r2SCAN ΔSCF predicts that an In atom (neighbours O at 2.10, 2.14, 2.15 and 2.20 Å; H at 1.84 Å; nearest metal Zn at 3.00 Å; 1.84 Å from the defect) at interstitial H (charge -1; as H on metal; nearest metals In at 1.8 Å, Ga at 1.9 Å, Zn at 2.5 Å, Zn at 3.2 Å and In at 3.3 Å) in amorphous In-Ga-Zn oxide (In:Ga:Zn = 2:1:3) (remark: not checked against measurements; a learned potential made the glass; usually not the lowest form at this charge; includes a lasting rearrangement of the glass; without the cell's charged background, about 0.2 eV higher per unit of positive charge) has an In 3d core-level shift (CLS) from the mean In binding energy in the pristine film of 0.01 eV.